DFT results

Within PBEsol, monoclinic TlKIn$_{2}$O$_{2}$ (Cm) (under an applied pressure of 8 GPa) is found to have a volume of 18.1 Å³/atom.

Within r2SCAN, trigonal BaCaAg$_{2}$As$_{2}$ (P-3m1) (uniaxially strained by -0.75% along [11-20]) is found to have a volume of 24.8 Å³/atom.